Calculated properties

When holes in CdPd3O4 (Pm-3n) is calculated with r2SCAN + spin-orbit coupling (remark: The undoped crystal's own electrons and holes change the coefficient by 10 μV/K or more up to 10²⁰ per cm³ at 300 K, up to 10²¹ at 600 K and up to 10²¹ at 900 K, and the second set's often at heavier doping and lower temperature too. Those values, of which some even have their sign reversed, hang on the overlap, and on giving electrons and holes the same relaxation time. r2SCAN can close a real gap), the Seebeck coefficient at 600 K and a carrier concentration of 1e+18 cm⁻³ is 18 μV K⁻¹, the Seebeck coefficient at 600 K and a carrier concentration of 1e+19 cm⁻³ is 19 μV K⁻¹, the Seebeck coefficient at 600 K and a carrier concentration of 1e+20 cm⁻³ is 30 μV K⁻¹ and the Seebeck coefficient at 600 K and a carrier concentration of 1e+21 cm⁻³ is 90 μV K⁻¹.

When mobile electrons in Ca(PF6)F (P-1) is calculated with HSE06 + spin-orbit coupling, the Seebeck coefficient at 600 K and a carrier concentration of 1e+18 cm⁻³ is -524 μV K⁻¹, the Seebeck coefficient at 600 K and a carrier concentration of 1e+19 cm⁻³ is -328 μV K⁻¹ and the Seebeck coefficient at 600 K and a carrier concentration of 1e+20 cm⁻³ is -147 μV K⁻¹.

We ran HSE06 + spin-orbit coupling on mobile electrons in ScPSe4 (P-1) and found that its Seebeck coefficient at 600 K and a carrier concentration of 1e+18 cm⁻³ is -603 μV K⁻¹, its Seebeck coefficient at 600 K and a carrier concentration of 1e+19 cm⁻³ is -406 μV K⁻¹, its Seebeck coefficient at 600 K and a carrier concentration of 1e+20 cm⁻³ is -211 μV K⁻¹ and its Seebeck coefficient at 600 K and a carrier concentration of 1e+21 cm⁻³ is -56 μV K⁻¹.

When holes in Al(SO4)F (C2/c) is calculated with HSE06 + spin-orbit coupling, the Seebeck coefficient at 600 K and a carrier concentration of 1e+18 cm⁻³ is 780 μV K⁻¹, the Seebeck coefficient at 600 K and a carrier concentration of 1e+19 cm⁻³ is 582 μV K⁻¹, the Seebeck coefficient at 600 K and a carrier concentration of 1e+20 cm⁻³ is 385 μV K⁻¹ and the Seebeck coefficient at 600 K and a carrier concentration of 1e+21 cm⁻³ is 196 μV K⁻¹.

When holes in the valence band of Ba3Sc2MoO9 (P-3m1) is calculated with HSE06 + spin-orbit coupling, the Seebeck coefficient at 600 K and a carrier concentration of 1e+18 cm⁻³ is 802 μV K⁻¹, the Seebeck coefficient at 600 K and a carrier concentration of 1e+19 cm⁻³ is 604 μV K⁻¹, the Seebeck coefficient at 600 K and a carrier concentration of 1e+20 cm⁻³ is 407 μV K⁻¹ and the Seebeck coefficient at 600 K and a carrier concentration of 1e+21 cm⁻³ is 217 μV K⁻¹.

When holes in the valence band of calcium indium sulfide (Cccm) is calculated with HSE06 + spin-orbit coupling, the Seebeck coefficient at 600 K and a carrier concentration of 1e+18 cm⁻³ is 673 μV K⁻¹, the Seebeck coefficient at 600 K and a carrier concentration of 1e+19 cm⁻³ is 475 μV K⁻¹, the Seebeck coefficient at 600 K and a carrier concentration of 1e+20 cm⁻³ is 281 μV K⁻¹ and the Seebeck coefficient at 600 K and a carrier concentration of 1e+21 cm⁻³ is 111 μV K⁻¹.

We ran HSE06 + spin-orbit coupling on holes in the valence band of lithium hexafluoroniobate (R-3) (remark: The holes are so heavy that they may hop rather than move in bands, which the calculation assumes) and found that its Seebeck coefficient at 600 K and a carrier concentration of 1e+18 cm⁻³ is 920 μV K⁻¹, its Seebeck coefficient at 600 K and a carrier concentration of 1e+19 cm⁻³ is 722 μV K⁻¹, its Seebeck coefficient at 600 K and a carrier concentration of 1e+20 cm⁻³ is 524 μV K⁻¹ and its Seebeck coefficient at 600 K and a carrier concentration of 1e+21 cm⁻³ is 325 μV K⁻¹.

When mobile electrons in Y2ScN3 (P-3m1) is calculated with r2SCAN + spin-orbit coupling (remark: The undoped crystal's own electrons and holes change the coefficient by 10 μV/K or more up to 10¹⁸ per cm³ at 600 K and up to 10¹⁹ at 900 K, and the second set's often at heavier doping and lower temperature too. Those values hang on the gap, and on giving electrons and holes the same relaxation time. r2SCAN usually makes a gap too narrow. HSE06 gives these bands a gap of 0.98 eV), the Seebeck coefficient at 600 K and a carrier concentration of 1e+18 cm⁻³ is -398 μV K⁻¹, the Seebeck coefficient at 600 K and a carrier concentration of 1e+19 cm⁻³ is -334 μV K⁻¹, the Seebeck coefficient at 600 K and a carrier concentration of 1e+20 cm⁻³ is -156 μV K⁻¹ and the Seebeck coefficient at 600 K and a carrier concentration of 1e+21 cm⁻³ is -46 μV K⁻¹.

When mobile electrons in lithium triniobate (P21/c) is calculated with HSE06 + spin-orbit coupling, the Seebeck coefficient at 600 K and a carrier concentration of 1e+18 cm⁻³ is -762 μV K⁻¹, the Seebeck coefficient at 600 K and a carrier concentration of 1e+19 cm⁻³ is -564 μV K⁻¹, the Seebeck coefficient at 600 K and a carrier concentration of 1e+20 cm⁻³ is -366 μV K⁻¹ and the Seebeck coefficient at 600 K and a carrier concentration of 1e+21 cm⁻³ is -174 μV K⁻¹.

When holes in AsSe2 (C2) is calculated with r2SCAN + spin-orbit coupling, the Seebeck coefficient at 600 K and a carrier concentration of 1e+18 cm⁻³ is 617 μV K⁻¹, the Seebeck coefficient at 600 K and a carrier concentration of 1e+19 cm⁻³ is 420 μV K⁻¹, the Seebeck coefficient at 600 K and a carrier concentration of 1e+20 cm⁻³ is 228 μV K⁻¹ and the Seebeck coefficient at 600 K and a carrier concentration of 1e+21 cm⁻³ is 81 μV K⁻¹.

When mobile electrons in orthorhombic antiperovskite Ca3AsN is calculated with HSE06 + spin-orbit coupling, the Seebeck coefficient at 600 K and a carrier concentration of 1e+18 cm⁻³ is -541 μV K⁻¹, the Seebeck coefficient at 600 K and a carrier concentration of 1e+19 cm⁻³ is -345 μV K⁻¹, the Seebeck coefficient at 600 K and a carrier concentration of 1e+20 cm⁻³ is -165 μV K⁻¹ and the Seebeck coefficient at 600 K and a carrier concentration of 1e+21 cm⁻³ is -48 μV K⁻¹.

We ran r2SCAN + spin-orbit coupling on mobile electrons in BiP5 (P21/m) (remark: The undoped crystal's own electrons and holes change the coefficient by 10 μV/K or more up to 10²⁰ per cm³ at 300 K, up to 10²⁰ at 600 K and up to 10²¹ at 900 K, and the second set's often at heavier doping and lower temperature too. Those values hang on the overlap, and on giving electrons and holes the same relaxation time. r2SCAN can close a real gap. HSE06 gives these bands no gap) and found that its Seebeck coefficient at 600 K and a carrier concentration of 1e+18 cm⁻³ is -9 μV K⁻¹, its Seebeck coefficient at 600 K and a carrier concentration of 1e+19 cm⁻³ is -10 μV K⁻¹, its Seebeck coefficient at 600 K and a carrier concentration of 1e+20 cm⁻³ is -26 μV K⁻¹ and its Seebeck coefficient at 600 K and a carrier concentration of 1e+21 cm⁻³ is -55 μV K⁻¹.

When holes in the valence band of Mg2AlSbO6 (R3) is calculated with r2SCAN + spin-orbit coupling, the Seebeck coefficient at 600 K and a carrier concentration of 1e+18 cm⁻³ is 840 μV K⁻¹, the Seebeck coefficient at 600 K and a carrier concentration of 1e+19 cm⁻³ is 642 μV K⁻¹, the Seebeck coefficient at 600 K and a carrier concentration of 1e+20 cm⁻³ is 444 μV K⁻¹ and the Seebeck coefficient at 600 K and a carrier concentration of 1e+21 cm⁻³ is 251 μV K⁻¹.

We ran r2SCAN + spin-orbit coupling on electrons in YSc5N6 (C2/m) (remark: The undoped crystal's own electrons and holes change the coefficient by 10 μV/K or more up to 10¹⁹ per cm³ at 600 K and up to 10¹⁹ at 900 K, and the second set's often at heavier doping and lower temperature too. Those values hang on the gap, and on giving electrons and holes the same relaxation time. r2SCAN usually makes a gap too narrow. HSE06 gives these bands a gap of 0.94 eV) and found that its Seebeck coefficient at 600 K and a carrier concentration of 1e+18 cm⁻³ is -254 μV K⁻¹, its Seebeck coefficient at 600 K and a carrier concentration of 1e+19 cm⁻³ is -334 μV K⁻¹, its Seebeck coefficient at 600 K and a carrier concentration of 1e+20 cm⁻³ is -164 μV K⁻¹ and its Seebeck coefficient at 600 K and a carrier concentration of 1e+21 cm⁻³ is -47 μV K⁻¹.

We ran HSE06 + spin-orbit coupling on holes in S4I2O15 (P1) (remark: The holes are so heavy that they may hop rather than move in bands, which the calculation assumes) and found that its Seebeck coefficient at 600 K and a carrier concentration of 1e+18 cm⁻³ is 714 μV K⁻¹, its Seebeck coefficient at 600 K and a carrier concentration of 1e+19 cm⁻³ is 515 μV K⁻¹, its Seebeck coefficient at 600 K and a carrier concentration of 1e+20 cm⁻³ is 317 μV K⁻¹ and its Seebeck coefficient at 600 K and a carrier concentration of 1e+21 cm⁻³ is 119 μV K⁻¹.

When mobile electrons in Cs3AlGe2O7 (C2/c) is calculated with r2SCAN + spin-orbit coupling, the Seebeck coefficient at 600 K and a carrier concentration of 1e+18 cm⁻³ is -474 μV K⁻¹, the Seebeck coefficient at 600 K and a carrier concentration of 1e+19 cm⁻³ is -279 μV K⁻¹ and the Seebeck coefficient at 600 K and a carrier concentration of 1e+20 cm⁻³ is -110 μV K⁻¹.

We ran HSE06 + spin-orbit coupling on holes in Ta3N5 (Cmcm) and found that its Seebeck coefficient at 600 K and a carrier concentration of 1e+18 cm⁻³ is 628 μV K⁻¹, its Seebeck coefficient at 600 K and a carrier concentration of 1e+19 cm⁻³ is 430 μV K⁻¹, its Seebeck coefficient at 600 K and a carrier concentration of 1e+20 cm⁻³ is 238 μV K⁻¹ and its Seebeck coefficient at 600 K and a carrier concentration of 1e+21 cm⁻³ is 75 μV K⁻¹.

We ran r2SCAN + spin-orbit coupling on mobile electrons in 2H-tungsten telluride (remark: The undoped crystal's own electrons and holes change the coefficient by 10 μV/K or more up to 10¹⁹ per cm³ at 900 K, and the second set's often at heavier doping and lower temperature too. Those values hang on the gap, and on giving electrons and holes the same relaxation time. r2SCAN usually makes a gap too narrow. HSE06 gives these bands a gap of 0.98 eV) and found that its Seebeck coefficient at 600 K and a carrier concentration of 1e+18 cm⁻³ is -677 μV K⁻¹, its Seebeck coefficient at 600 K and a carrier concentration of 1e+19 cm⁻³ is -485 μV K⁻¹, its Seebeck coefficient at 600 K and a carrier concentration of 1e+20 cm⁻³ is -290 μV K⁻¹ and its Seebeck coefficient at 600 K and a carrier concentration of 1e+21 cm⁻³ is -113 μV K⁻¹.

We ran r2SCAN + spin-orbit coupling on electrons in Zn2PtO4 (P4322) and found that its Seebeck coefficient at 600 K and a carrier concentration of 1e+18 cm⁻³ is -668 μV K⁻¹, its Seebeck coefficient at 600 K and a carrier concentration of 1e+19 cm⁻³ is -470 μV K⁻¹, its Seebeck coefficient at 600 K and a carrier concentration of 1e+20 cm⁻³ is -275 μV K⁻¹ and its Seebeck coefficient at 600 K and a carrier concentration of 1e+21 cm⁻³ is -102 μV K⁻¹.

When mobile electrons in BaCaZnTe3 (Cmcm) is calculated with r2SCAN + spin-orbit coupling, the Seebeck coefficient at 600 K and a carrier concentration of 1e+18 cm⁻³ is -487 μV K⁻¹, the Seebeck coefficient at 600 K and a carrier concentration of 1e+19 cm⁻³ is -292 μV K⁻¹ and the Seebeck coefficient at 600 K and a carrier concentration of 1e+20 cm⁻³ is -126 μV K⁻¹.

We ran HSE06 + spin-orbit coupling on holes in Cu2GaBS4 (I-4) and found that its Seebeck coefficient at 600 K and a carrier concentration of 1e+18 cm⁻³ is 727 μV K⁻¹, its Seebeck coefficient at 600 K and a carrier concentration of 1e+19 cm⁻³ is 529 μV K⁻¹, its Seebeck coefficient at 600 K and a carrier concentration of 1e+20 cm⁻³ is 335 μV K⁻¹ and its Seebeck coefficient at 600 K and a carrier concentration of 1e+21 cm⁻³ is 163 μV K⁻¹.

We ran r2SCAN + spin-orbit coupling on holes in the valence band of ZnSeO3·H2O (P21/c) and found that its Seebeck coefficient at 600 K and a carrier concentration of 1e+18 cm⁻³ is 792 μV K⁻¹, its Seebeck coefficient at 600 K and a carrier concentration of 1e+19 cm⁻³ is 594 μV K⁻¹, its Seebeck coefficient at 600 K and a carrier concentration of 1e+20 cm⁻³ is 396 μV K⁻¹ and its Seebeck coefficient at 600 K and a carrier concentration of 1e+21 cm⁻³ is 200 μV K⁻¹.

When holes in the valence band of PbSnTe2 (P4/mmm) is calculated with HSE06 + spin-orbit coupling, the Seebeck coefficient at 600 K and a carrier concentration of 1e+18 cm⁻³ is 13 μV K⁻¹, the Seebeck coefficient at 600 K and a carrier concentration of 1e+19 cm⁻³ is 74 μV K⁻¹, the Seebeck coefficient at 600 K and a carrier concentration of 1e+20 cm⁻³ is 116 μV K⁻¹ and the Seebeck coefficient at 600 K and a carrier concentration of 1e+21 cm⁻³ is 75 μV K⁻¹.

We ran HSE06 + spin-orbit coupling on mobile electrons in Na2(NH3)2B12H12 (P-3m1) and found that its Seebeck coefficient at 600 K and a carrier concentration of 1e+18 cm⁻³ is -491 μV K⁻¹, its Seebeck coefficient at 600 K and a carrier concentration of 1e+19 cm⁻³ is -295 μV K⁻¹ and its Seebeck coefficient at 600 K and a carrier concentration of 1e+20 cm⁻³ is -122 μV K⁻¹.

We ran HSE06 + spin-orbit coupling on mobile electrons in norsethite barium magnesium carbonate (R-3c) and found that its Seebeck coefficient at 600 K and a carrier concentration of 1e+18 cm⁻³ is -608 μV K⁻¹, its Seebeck coefficient at 600 K and a carrier concentration of 1e+19 cm⁻³ is -411 μV K⁻¹, its Seebeck coefficient at 600 K and a carrier concentration of 1e+20 cm⁻³ is -226 μV K⁻¹ and its Seebeck coefficient at 600 K and a carrier concentration of 1e+21 cm⁻³ is -82 μV K⁻¹.

When holes in the valence band of SmAuSn (P63mc) is calculated with r2SCAN + spin-orbit coupling (remark: The undoped crystal's own electrons and holes change the coefficient by 10 μV/K or more up to 10²⁰ per cm³ at 300 K, up to 10²⁰ at 600 K and up to 10²⁰ at 900 K, and the second set's often at heavier doping and lower temperature too. Those values, of which some even have their sign reversed, hang on the overlap, and on giving electrons and holes the same relaxation time. r2SCAN can close a real gap. In the DFT code and without spin-orbit coupling, HSE06 gives these bands no gap), the Seebeck coefficient at 600 K and a carrier concentration of 1e+18 cm⁻³ is -19 μV K⁻¹, the Seebeck coefficient at 600 K and a carrier concentration of 1e+19 cm⁻³ is -18 μV K⁻¹, the Seebeck coefficient at 600 K and a carrier concentration of 1e+20 cm⁻³ is -9 μV K⁻¹ and the Seebeck coefficient at 600 K and a carrier concentration of 1e+21 cm⁻³ is 12 μV K⁻¹.

When holes in the valence band of NaPTeO5 (P-1) is calculated with HSE06 + spin-orbit coupling, the Seebeck coefficient at 600 K and a carrier concentration of 1e+18 cm⁻³ is 702 μV K⁻¹, the Seebeck coefficient at 600 K and a carrier concentration of 1e+19 cm⁻³ is 504 μV K⁻¹, the Seebeck coefficient at 600 K and a carrier concentration of 1e+20 cm⁻³ is 308 μV K⁻¹ and the Seebeck coefficient at 600 K and a carrier concentration of 1e+21 cm⁻³ is 122 μV K⁻¹.

We ran r2SCAN + spin-orbit coupling on holes in the valence band of calcium scandium oxide (Cmcm) and found that its Seebeck coefficient at 600 K and a carrier concentration of 1e+18 cm⁻³ is 727 μV K⁻¹, its Seebeck coefficient at 600 K and a carrier concentration of 1e+19 cm⁻³ is 529 μV K⁻¹, its Seebeck coefficient at 600 K and a carrier concentration of 1e+20 cm⁻³ is 332 μV K⁻¹ and its Seebeck coefficient at 600 K and a carrier concentration of 1e+21 cm⁻³ is 148 μV K⁻¹.

When mobile electrons in lithium platinate (C2/m) is calculated with HSE06 + spin-orbit coupling, the Seebeck coefficient at 600 K and a carrier concentration of 1e+18 cm⁻³ is -704 μV K⁻¹, the Seebeck coefficient at 600 K and a carrier concentration of 1e+19 cm⁻³ is -506 μV K⁻¹, the Seebeck coefficient at 600 K and a carrier concentration of 1e+20 cm⁻³ is -311 μV K⁻¹ and the Seebeck coefficient at 600 K and a carrier concentration of 1e+21 cm⁻³ is -145 μV K⁻¹.

We ran r2SCAN + spin-orbit coupling on holes in the valence band of SrSnGeO5 (C2/c) and found that its Seebeck coefficient at 600 K and a carrier concentration of 1e+18 cm⁻³ is 771 μV K⁻¹, its Seebeck coefficient at 600 K and a carrier concentration of 1e+19 cm⁻³ is 573 μV K⁻¹, its Seebeck coefficient at 600 K and a carrier concentration of 1e+20 cm⁻³ is 374 μV K⁻¹ and its Seebeck coefficient at 600 K and a carrier concentration of 1e+21 cm⁻³ is 172 μV K⁻¹.

We ran r2SCAN + spin-orbit coupling on holes in the valence band of Ag3Sc3TiS8 (R-3m) (remark: The undoped crystal's own electrons and holes change the coefficient by 10 μV/K or more up to 10¹⁹ per cm³ at 900 K, and the second set's often at heavier doping and lower temperature too. Those values hang on the gap, and on giving electrons and holes the same relaxation time. r2SCAN usually makes a gap too narrow. HSE06 gives these bands a gap of 1.61 eV) and found that its Seebeck coefficient at 600 K and a carrier concentration of 1e+18 cm⁻³ is 703 μV K⁻¹, its Seebeck coefficient at 600 K and a carrier concentration of 1e+19 cm⁻³ is 508 μV K⁻¹, its Seebeck coefficient at 600 K and a carrier concentration of 1e+20 cm⁻³ is 311 μV K⁻¹ and its Seebeck coefficient at 600 K and a carrier concentration of 1e+21 cm⁻³ is 120 μV K⁻¹.

We ran r2SCAN + spin-orbit coupling on holes in the valence band of AgGa(SO4)2 (C2/m) (remark: The holes are so heavy that they may hop rather than move in bands, which the calculation assumes) and found that its Seebeck coefficient at 600 K and a carrier concentration of 1e+18 cm⁻³ is 810 μV K⁻¹, its Seebeck coefficient at 600 K and a carrier concentration of 1e+19 cm⁻³ is 612 μV K⁻¹, its Seebeck coefficient at 600 K and a carrier concentration of 1e+20 cm⁻³ is 413 μV K⁻¹ and its Seebeck coefficient at 600 K and a carrier concentration of 1e+21 cm⁻³ is 211 μV K⁻¹.